Computed values

According to r2SCAN+rVV10, tetrakis(ethylmethylamido)hafnium adsorbed on a full inhibitor layer of bis(dimethylamino)dimethylsilane (bound by SiMe2(NMe2)2 + H* → SiC4H12N* + C2H7N; 2.1 per nm²) on a-SiO2 (4.1 OH/nm²) (1.45 nm² cell) (remark: one patch of a glass that a learned potential made; the slab has a lower form) has a shortest distance from the molecule's H to the surface's Si of 3.06 Å, a height of the precursor's Hf above the undisturbed layer's top heavy atom of 2.3 Å and a net Bader charge of the adsorbed molecule of 0.01 e.